Computed values

Formula  Space group  System  Functional  Remark  Result
InPtMg  No. 107  -  WC  -  density of states within about 0.2 eV of the Fermi level 0.284 states/eV per atom; mean Fermi velocity 9.036 10⁵ m/s
NiAu2ScB  No. 123  -  DFT (r2SCAN)  -  density of states within about 0.2 eV of the Fermi level 0.548 states/eV per atom
Ti2WVSi4  No. 25  -  optB88-vdW  -  density of states within about 0.2 eV of the Fermi level 0.570 states/eV per atom
ZnBa  No. 221  -  DFT (PBEsol)  -  density of states within about 0.2 eV of the Fermi level 0.757 states/eV per atom; mean Fermi velocity 6.283 10⁵ m/s; Drude plasma energy (mean over directions) 5.107 eV; resistivity times mean free path, ρλ (mean over directions) 12.82 10⁻¹⁶ Ω m²
YB2C2  No. 127  -  SCAN  -  density of states within about 0.2 eV of the Fermi level 0.173 states/eV per atom
PbMnAg2Te4  No. 121  -  DFT (r2SCAN)  -  density of states within about 0.2 eV of the Fermi level 0.411 states/eV per atom; spin polarisation near the Fermi level 17.75 %; largest spin moment on one atom 4.317 μB
Zr4Au  I4/mmm  -  DFT (r2SCAN)  -  density of states within about 0.2 eV of the Fermi level 0.888 states/eV per atom; Drude plasma energy (mean over directions) 3.280 eV; Drude plasma energy (along c) 2.806 eV; resistivity times mean free path, ρλ (mean over directions) 17.16 10⁻¹⁶ Ω m²; resistivity times mean free path, ρλ (in the basal plane) 15.16 10⁻¹⁶ Ω m²; resistivity times mean free path, ρλ (along c) 23.32 10⁻¹⁶ Ω m²
Au4PdY  No. 160  -  optB86b-vdW  doubtful: the average over energy may be far from the value at the Fermi level itself, and can even change the other way  density of states within about 0.2 eV of the Fermi level 0.485 states/eV per atom
SnTa2  No. 139  -  optB88-vdW  -  density of states within about 0.2 eV of the Fermi level 0.443 states/eV per atom; mean Fermi velocity 5.005 10⁵ m/s
SnZr2Se3Te3  No. 156  on the lattice of Zr2TiSe3Te3  DFT (PBEsol)  -  density of states within about 0.2 eV of the Fermi level 0.413 states/eV per atom
Ag3Al  R-3m  -  DFT (r2SCAN)  doubtful  density of states within about 0.2 eV of the Fermi level 0.233 states/eV per atom; mean Fermi velocity 10.46 10⁵ m/s
MoNbN  No. 129  -2% biaxial strain in the (001) plane  WC  -  density of states within about 0.2 eV of the Fermi level 0.275 states/eV per atom
2H-TaS2  No. 194  +3% biaxial strain in the (0001) plane, other dimensions held  MS1  -  density of states within about 0.2 eV of the Fermi level 0.856 states/eV per atom
YMoPb  P4/nmm  on the lattice of YMoGe  DFT (PBEsol)  -  density of states within about 0.2 eV of the Fermi level 0.807 states/eV per atom
CdIr2Sn2  P-3m1  +3% biaxial strain in the (0001) plane, other dimensions held  OFR2  -  density of states within about 0.2 eV of the Fermi level 0.498 states/eV per atom; energy relative to the unstrained cell 29.69 meV/atom; mean in-plane stress, positive in tension 7.837 GPa
AlRu2YSi  No. 107  -  MN15-L  -  density of states within about 0.2 eV of the Fermi level 0.285 states/eV per atom
HgHf2Ti  P4/mmm  -  HISS  -  density of states within about 0.2 eV of the Fermi level 0.562 states/eV per atom; mean Fermi velocity 3.154 10⁵ m/s
Pd4S  No. 114  -1% uniaxial strain along [110]  DFT (r2SCAN)  -  density of states within about 0.2 eV of the Fermi level 0.497 states/eV per atom; energy relative to the unstrained cell 0.566 meV/atom; uniaxial stress, positive in tension -1.213 GPa
GaCa4Sb  No. 123  -  DFT (r2SCAN)  -  density of states within about 0.2 eV of the Fermi level 0.271 states/eV per atom
BiAlCu  No. 186  -  vdW-DF3-opt2  -  density of states within about 0.2 eV of the Fermi level 0.431 states/eV per atom
Sc2CaTe3  No. 164  on the lattice of CaY2Te3  hybrid DFT (HSE06)  -  density of states within about 0.2 eV of the Fermi level 0.365 states/eV per atom
ScRh2NiB  P4/mmm  -  DFT (PBEsol)  -  density of states within about 0.2 eV of the Fermi level 0.062 states/eV per atom; shear modulus (Hill average) 95.85 GPa; Young's modulus (Hill average) 249.1 GPa; elastic constant C11 411.2 GPa; elastic constant C12 124.6 GPa; elastic constant C13 107.0 GPa
CuRh2Zr  No. 123  -  TM  -  density of states within about 0.2 eV of the Fermi level 0.866 states/eV per atom; mean Fermi velocity 2.946 10⁵ m/s
Al2NiTa  No. 123  -  hybrid DFT (HSE06)  -  density of states within about 0.2 eV of the Fermi level 0.321 states/eV per atom; mean Fermi velocity 5.595 10⁵ m/s; shear modulus (Hill average) 90.91 GPa; Young's modulus (Hill average) 231.5 GPa; elastic constant C11 316.1 GPa; elastic constant C12 83.42 GPa
PtLaAs  No. 109  +1.5% biaxial strain in the (110) plane  HSE03  -  density of states within about 0.2 eV of the Fermi level 0.373 states/eV per atom; energy relative to the unstrained cell 5.757 meV/atom; mean in-plane stress, positive in tension 2.646 GPa
AlMn2Si  No. 123  -  optPBE-vdW  -  density of states within about 0.2 eV of the Fermi level 0.951 states/eV per atom; mean Fermi velocity 2.699 10⁵ m/s; spin polarisation near the Fermi level -78.02 %; largest spin moment on one atom 1.274 μB
Sc3ZnS  Pm-3m  -  DFT (PBEsol)  -  density of states within about 0.2 eV of the Fermi level 0.558 states/eV per atom; shear modulus (Hill average) 50.61 GPa; Young's modulus (Hill average) 125.4 GPa; elastic constant C11 208.7 GPa; elastic constant C12 15.62 GPa; elastic constant C44 31.84 GPa
CrW4  No. 87  -  OFR2  -  density of states within about 0.2 eV of the Fermi level 0.525 states/eV per atom
La2Pd2PSbO2  P4mm  on the lattice of La2Pd2PAsO2  optPBE-vdW  -  density of states within about 0.2 eV of the Fermi level 0.429 states/eV per atom
AlPt3Sc2  No. 166  -  AM05  -  density of states within about 0.2 eV of the Fermi level 0.515 states/eV per atom
TaSi2C3  No. 156  +2% uniaxial strain along [0001]  SCAN  -  density of states within about 0.2 eV of the Fermi level 0.372 states/eV per atom
Al4PNSb2  No. 115  -  DFT (LDA)  -  density of states within about 0.2 eV of the Fermi level 0.103 states/eV per atom; shear modulus (Hill average) 35.19 GPa; Young's modulus (Hill average) 91.74 GPa; elastic constant C11 127.0 GPa; elastic constant C12 57.10 GPa; elastic constant C13 59.38 GPa